First-principles data

non-crystalline In–Ga–Zn oxide with [In]:[Ga]:[Zn] = 2:1:2, O atom (neighbours Zn at 2.01 Å (which has 5 O), In at 2.20 Å (6 O), In at 2.21 Å (6 O), In at 2.22 Å (4 O); 2.66 Å from the defect) at an O vacancy holding two H (charge 0; as two H on metals; the missing O was bonded to 3 In and 1 Zn; nearest metals In at 2.0 Å, Zn at 2.1 Å, In at 2.2 Å, In at 2.3 Å and Zn at 3.6 Å) by DFT-r2SCAN (remark: not checked against measurements; a learned potential made the glass; with the core hole its sign may differ) => O 1s binding energy shift in the initial-state approximation, relative to the O mean in the pristine film -0.21 eV, initial-state oxygen 1s core-electron binding energy minus that of the same atom without the defect -0.30 eV
non-crystalline In–Ga–Zn oxide with [In]:[Ga]:[Zn] = 5:1:6, O atom (bonded to 1 In, 1 Ga and 1 Zn; 2.76 Å from the defect) at an O vacancy holding two H (charge 0; as two H on metals; the missing O was bonded to 4 Zn; nearest metals Zn at 1.9 Å, Zn at 1.9 Å, Zn at 1.9 Å, Zn at 2.2 Å and Ga at 3.5 Å) by DFT-r2SCAN (remark: not checked against measurements; a learned potential made the glass; with the core hole its sign may differ) => O 1s binding energy shift in the initial-state approximation, relative to the O mean in the pristine film -0.27 eV, initial-state oxygen 1s core-electron binding energy minus that of the same atom without the defect -0.14 eV